zinc-blende Si0.5Ge0.5, at p = 3 GPa
functional: Tersoff (force field)
volume per atom: 20.6 Å³/atom